MnZr [Fd-3m] by r2SCAN => density of states at the Fermi level 0.71 per eV per atom